Simulation summary

When an added Al atom (bonded to 5 O at 1.81 to 2.00 Å; 1.3 Å into the amorphous In3GaZn2O8 from the interface) at Al on In's site with added H (charge +1; 0.6 Å into the amorphous In3GaZn2O8 from the interface) in a stack of amorphous HfO2/amorphous In3GaZn2O8 heterostructure is calculated with HSE06 ΔSCF (remark: atoms' shifts narrowly missed their lab check; one small model of the interface), the Al 2p BE vs. amorphous In3GaZn2O8 VBM (calibrated to one measured line) is 71.58 eV.

We ran r2SCAN ΔSCF on an Al atom (bonded to 5 O at 1.81 to 1.94 Å; bonded to the added O; 2.6 Å into the amorphous Al2O3 from the electrode's outer plane) at interstitial O (1.1 Å outside the electrode's outer plane) in a stack of amorphous Al2O3 between Mo(110) electrodes with 6.2 more O per nm² (remark: atoms' shifts narrowly missed their lab check; one small model of the interface; the stack has a lower, rebuilt form; the oxide's binding energies are probably too high) and found that its Fermi-level-referenced Al 2p binding energy (calibrated with one measured line) is 75.15 eV.